{"formula": "layered hexagonal (held flat) GaN with Sc on 41.7% of the cation sites", "case": "clamped to the wurtzite phase's (0001) plane at +2% biaxial strain, one quasi-random Ga28Sc20N48 cell", "xc": "DFT (LDA)", "remark": "not checked against measurements", "cell parameter a [Å]": 3.369, "c-axis lattice parameter [Å]": 4.588}
{"formula": "non-crystalline SiO2 with 4.1 surface OH groups per square nanometer", "case": "reaction OH* + tBuCOOH → O2CtBu* + H2O (tBuCOOH = pivalic acid), 10 Pa gas pressure, 1.45 nm² cell", "xc": "transition-state theory on optB88-vdW//r²SCAN+rVV10", "remark": "r2SCAN+rVV10 missed its lab check on sticking probabilities; one patch of a glass that a learned potential made; the saddle covers only part of the step; the slab has a lower form", "log10 of the net rate per site in s⁻¹ at 150 °C, for this reaction in the absence of competing ones": -2.2, "log10 of the net rate per site in s⁻¹ at 250 °C, for this reaction in the absence of competing ones": -0.5, "log10 of the net rate per site in s⁻¹ at 350 °C, for this reaction in the absence of competing ones": -0.7, "log10 of the net rate per site in s⁻¹ at 450 °C, for this reaction in the absence of competing ones": -0.9}
{"formula": "amorphous In-Ga oxide (In:Ga = 2:1)", "case": "O atom (bonded to 1 In and 2 Ga; 3.68 Å from the defect) at interstitial H (charge +1; as a hydroxyl; nearest metals Ga at 2.5 Å, Ga at 2.6 Å, Ga at 2.6 Å, In at 2.8 Å and In at 2.9 Å)", "xc": "HSE06 on r²SCAN geometries", "remark": "such values missed their lab check; a learned potential made the glass", "¹⁷O NMR quadrupolar coupling parameter C_Q [MHz]": 4.39}
{"formula": "SiHF3/RuSi(110) (CsCl-type, Ru/Si-terminated)", "xc": "detailed balance with unit sticking on optB88-vdW//rev-vdW-DF2", "remark": "the same calculation in rev-vdW-DF2 missed its lab check on binding energies; a pose with a barely broken bond is lower; some starts fell apart, so it may be short-lived", "lg(k_des/s⁻¹) at T = 200 °C": 12.8, "lg(k_des/s⁻¹) at T = 300 °C": 13.1, "lg(k_des/s⁻¹) at T = 400 °C": 13.2}
{"formula": "4H-SiC(000-1) with bilayer-height steps and H termination away from the reaction site", "case": "reaction C3H8(g) → CH(CH3)2* + H* (dissociative adsorption) at two neighbouring atoms of a step's edge (bare Si and bare Si), 2.62 nm² supercell", "xc": "HSE06-D3(BJ)//r²SCAN+rVV10", "remark": "r2SCAN+rVV10 missed its lab check on barriers; a spin crossing wasn't calculated; a structure isn't fully relaxed; its electronic state is in doubt", "relative energy of the transition state (zero = separated reactants) [eV]": 0.54}
{"formula": "(CH3)2NNH2 adsorbed on Ru(0001) precovered with 1.3 dmbd per nm²", "case": "1.59 nm² cell, dmbd: 2,3-dimethylbutadiene", "xc": "r²SCAN+rVV10//rev-vdW-DF2", "remark": "the same calculation in rev-vdW-DF2 missed its lab check on clean surfaces", "Ead (negative = bound) [eV]": -1.69}
{"formula": "gas-phase abstraction Mo(N(CH3)2)4 + H → Mo(CH3NCH2)(N(CH3)2)3 + H2", "xc": "transition-state theory with Eckart tunneling on ωB97M-V//ωB97X-D3(BJ)", "remark": "not checked against measurements; in ωB97M-V at 300 °C it's limited by collisions, so only an upper bound; part of the path wasn't followed, so the barrier may be higher; overstated, as the saddle lies below the reactants", "log₁₀ reaction probability per collision (100 °C, high-pressure limit)": 0.0, "log₁₀ reaction probability per collision (200 °C, high-pressure limit)": 0.0, "log₁₀ reaction probability per collision (300 °C, high-pressure limit)": 0.0, "log₁₀ reaction probability per collision (400 °C, high-pressure limit)": 0.0}
{"formula": "gas-phase dissociative electron attachment e⁻ + In(NMe2)2 → In(NMe2) + NMe2⁻", "xc": "B2GP-PLYP-D3(BJ)//ωB97X-D3(BJ)", "remark": "not checked against measurements", "thermodynamic threshold (T = 0 K) [eV]": 0.12}
{"formula": "β-Si3N4(0001) with 6.0 NH2 and 6.0 NH per nm²", "case": "C atom (in C10H24N3W; bonded to N and 3 C; one of 2 alike) of the adsorbed product of the step N-H* + W(NtBu)2(NMe2)2 → N-W(NtBu)2(NMe2)* + HNMe2, coverage 0.67 per nm²", "xc": "r²SCAN+rVV10", "remark": "the product may have lower forms", "d_C-N [Å]": 1.45, "length of the shortest carbon–carbon bond [Å]": 1.53, "largest bond length d(C–C) [Å]": 1.54, "height relative to the topmost heavy atom of the surface before adsorption [Å]": 3.4}
{"formula": "amorphous In-Ga-Zn-O (In:Ga:Zn = 2:1:1)", "case": "Zn atom (bonded to 5 O; 3.49 Å from the defect) at interstitial H (charge -1; as H on metal; nearest metals Zn at 1.7 Å, In at 1.9 Å, In at 2.6 Å, Zn at 2.7 Å and In at 3.0 Å)", "xc": "LAK on r²SCAN geometries", "remark": "such values missed their lab check; a learned potential made the glass; usually not the lowest form at this charge", "electric quadrupole interaction constant C_Q(⁶⁷Zn) [MHz]": -20.2}
{"formula": "non-crystalline TiO2 with 4.1 surface OH groups per square nanometer", "case": "reaction O-H* + Ru(C6H6)(chd) → O-Ru(C6H6)(chd·H)* (Ru(C6H6)(chd) = (benzene)(1,3-cyclohexadiene)ruthenium), surface cell area 1.46 nm²", "xc": "rev-vdW-DF2//r²SCAN+rVV10", "remark": "not checked against measurements; one patch of a glass that a learned potential made", "reaction energy from the separated reactants to the adsorbed products [eV]": -1.27}
{"formula": "B2 nickel monoaluminide", "sg": "#221", "case": "Ru substitutional on Al", "xc": "DFT-PBEsol", "remark": "not checked against measurements", "isotropic elastic dipole (positive for lattice expansion) [eV]": 1.4}
{"formula": "gas-phase reaction [GeH2]2 → 2 GeH2", "xc": "r²SCAN-D4//PBE0-D3(BJ)", "remark": "not checked against measurements", "dissociation enthalpy (T = 298 K) [kJ/mol]": 214.1}
{"formula": "dissociative ionization of gaseous GeCl2(OH) into GeCl(OH) + Cl⁺ + 2 e⁻ by electron impact", "xc": "PBE0-D3(BJ)//ωB97X-D3(BJ)", "remark": "not checked against measurements", "thermodynamic threshold (T = 0 K) [eV]": 14.90}
{"formula": "amorphous HfO2 with 6.7 OH per nm²", "case": "O atom (bonded to C, and to Hf of the surface; accepting an H bond from O) of intact adsorbed acetylacetone (enol), coverage 0.84 per nm²", "xc": "PBEsol ΔSCF on r²SCAN+rVV10 geometries", "remark": "its lab check passed, but had no case like this; one small patch, and a learned potential made the glass", "O 1s core ionization energy (relative to the vacuum level of the surface with no adsorbate, calibrated using one experimental peak) [eV]": 536.92, "EB(O 1s) − EB(substrate O 1s) [eV]": 2.41}
{"formula": "Si0.5Ge0.5(100)-(2×1) with one F per dimer atom", "case": "etch step (*Si)GeF3 + H(g) → *Si• + GeHF3(g) (H• breaking the last Ge-Si back bond, from the Ge side; once the site has reacted with 2 F2), 1.22 nm² cell, Ge site starting with 1.70, 1.74 and 1.75 Å bonds to F and one 2.38 Å bond to Si", "xc": "r²SCAN+rVV10", "remark": "not checked against measurements; one random arrangement of the alloy", "E_ads of the reactant prior to reaction (more negative = stronger binding) [eV]": -0.04, "ΔE (separated reactants → separated products) [eV]": -1.15}
{"formula": "adsorbed SiH2Br2 on the Mo–Si-terminated t-MoSi2(110) surface (t = tetragonal)", "xc": "rev-vdW-DF2", "remark": "a pose with a barely broken bond is lower; some starts fell apart, so it may be short-lived", "change in zero-point energy upon adsorption [eV]": -0.03, "sum of net atomic Bader charges over the adsorbate [e]": -0.60, "change in work function due to adsorption of one adsorbate per 1.25 nm² [eV]": 0.40, "highest harmonic vibrational frequency of the adsorbate [cm^-1]": 2128}
{"formula": "initially bare Cu(111), then modified (added H: 13.7 per nm²)", "case": "recoil ejection of Cu from the surface, kick along the outward normal to the Cu atom, which has 9 Cu-Cu and 3 Cu-H bonds to the surface and lies 0.79 Å below the highest atom, 0.66 nm² cell at 0 K, one trajectory after a recoil of 5.653 eV", "xc": "r²SCAN molecular dynamics", "normal kinetic energy of the Cu atom at 13.95 fs [eV]": 5.31, "normal kinetic energy of the Cu atom at 24.95 fs [eV]": 4.86, "normal kinetic energy of the Cu atom at 40.35 fs [eV]": 3.96, "normal kinetic energy of the Cu atom at 55.75 fs [eV]": 2.92, "normal kinetic energy of the Cu atom at 73.35 fs [eV]": 1.82, "normal kinetic energy of the Cu atom at 97.55 fs [eV]": 0.99}
{"formula": "gas-phase reaction TaCl3(NH2)2 → TaCl3(NH2) + NH2", "xc": "r²SCAN-D4//PBE0-D3(BJ)", "remark": "not checked against measurements", "DH_298 (bond dissociation enthalpy) [kJ/mol]": 349.6}
{"formula": "reaction 1/3 Ru(s) + Zn(C2H5)2(g) → 1/3 RuZn3(s) + 3/2 C(s) + 5/2 CH4(g)", "xc": "optB88-vdW//rev-vdW-DF2", "remark": "this method missed its lab check, putting depositions too far uphill", "reaction energy without zero-point or thermal corrections [eV]": -2.44, "free energy change of the reaction at 200 °C, 1 bar of each gas [eV]": -3.19, "free energy change of the reaction at 300 °C, 1 bar of each gas [eV]": -3.33, "free energy change of the reaction at 400 °C, 1 bar of each gas [eV]": -3.46}
{"formula": "B-ditantalum pentoxide", "case": "interstitial Mo", "xc": "DFT-r2SCAN", "Q_Bader(Mo), q = 0 [e]": 1.31}
{"formula": "amorphous InGaZnO4", "case": "O atom (bonded to 1 In, 2 Ga and 1 Zn at 1.88 to 2.18 Å), defect-free, quenched sample 7", "xc": "r²SCAN with semicore states", "remark": "such values missed their lab check; a learned potential made the glass", "¹⁷O NMR quadrupolar coupling parameter C_Q [MHz]": -3.16}
{"formula": "reaction Al(N(CH3)2)(C2H5)* → Al(N(CH3)2)* + C2H5* on Al/Sc-terminated Al3Sc(111)", "xc": "rev-vdW-DF2", "remark": "this method missed its lab check", "energy barrier for the surface reaction from the adsorbed initial state [eV]": 1.31}
{"formula": "Ru_5 cluster on the clean Ta-terminated θ-TaN(0001) surface", "case": "minimum-energy configuration found, non-reacted with the surface", "xc": "RPBE", "remark": "the same calculation in r2SCAN+rVV10 missed its lab check; a larger cell may hold a lower, longer shape", "cluster binding energy per atom vs. separated adatoms on the surface (positive = bound) [eV]": -0.37, "detachment energy of one atom to an isolated adatom [eV]": -0.42, "energy per atom relative to the bulk metal [eV]": -0.18, "energy released per atom on forming the adsorbed cluster from free gas-phase atoms (positive if exothermic) [eV]": 6.16, "energy required to break up into separate 3- and 2-atom clusters on the surface [eV]": -0.47}
{"formula": "InGaZnO4 (R3m) with W on 11.1% of the Ga sites (1.4×10²¹ cm⁻³)", "case": "crystal with Ga and Zn in separate layers, periodic array of neutral dopants, at the undoped r2SCAN lattice, site symmetry m, no spin-orbit coupling", "xc": "HSE06 on r²SCAN geometries", "remark": "this method missed its lab check; another form is close in energy, and other methods may prefer it", "free-carrier optical mass for light polarised along c (rigid-band host, equal electron concentration) [m0]": 0.534, "in-plane (⊥ c) electron optical mass for the rigid-band host at equal carrier concentration [m0]": 0.424}
{"formula": "reaction [Y(H2O)8]³⁺ + C5H7O2⁻ ⇌ [Y(C5H7O2)(H2O)6]²⁺ + 2 H2O in aqueous solution", "case": "ligand, in any protonation state: acetylacetonate", "xc": "r²SCAN-D4/SMD//B3LYP-D4 with 12 explicit outer waters", "remark": "the same calculation in ωB97M-V/SMD missed its lab check; the method's mean absolute error on like measurements is 1.9 log units", "log stability constant (log₁₀ K) at 25 °C": 8.4}
{"formula": "wurtzite AlN with Zn on 16.7% of the cation sites and Si on 16.7% of the cation sites", "case": "(0001) film at 0% biaxial strain, one quasi-random Al32Zn8Si8N48 cell", "xc": "r²SCAN+rVV10", "effective coordination number of nitrogen": 3.7, "average bond length lav of N [Å]": 1.867}
{"formula": "gas-phase dissociation SnH3(NHtBu) → SnH2(NHtBu) + H", "xc": "PBE0-D3(BJ)//ωB97X-D3(BJ)", "remark": "not checked against measurements", "bond dissociation energy (BDE) at 0 K [eV]": 2.90}
{"formula": "the reaction SiH3OH* → SiH2OH* + H* on Si-terminated Mo3Si(110)", "xc": "rev-vdW-DF2", "remark": "not checked against measurements", "surface reaction energy ΔE, each adsorbate in its own cell [eV]": 0.20}
{"formula": "bare Ge(100), with buckled dimers (p(2×2))", "case": "S atom (bonded to H and C, and to Ge of the surface) of intact adsorbed EtSH, coverage 0.78 per nm²", "xc": "HSE06 ΔSCF on r²SCAN+rVV10 geometries", "remark": "its lab check passed, but had no case like this; less sure, as electrons probably drifted into a level that the hole pulls down", "S 2p3/2 core ionization energy (relative to the vacuum level of the surface with no adsorbate, calibrated using one experimental peak) [eV]": 168.91}
{"formula": "gas-phase dissociative ionization e⁻ + SnH2(OMe)2 → SnH2(OMe) + OCH3⁺ (rearranged) + 2 e⁻", "xc": "ωB97M-V//ωB97X-D3(BJ)", "remark": "not checked against measurements", "thermodynamic threshold (T = 0 K) [eV]": 10.47}
{"formula": "Mo((CH3)3CN)(N(CH3)2) adsorbed on Mo(110)", "xc": "rev-vdW-DF2", "shortest adsorbate-surface Mo-Mo bond length [Å]": 2.40, "d_min(N–Mo), adsorbate N to surface Mo [Å]": 2.14, "r_max(C–C), adsorbate-internal bonds [Å]": 1.54, "length of the Mo–C bond in the adsorbed state [Å]": 2.66, "longest intra-adsorbate Mo-N bond length [Å]": 2.17, "longest intra-adsorbate C-N bond length [Å]": 1.52}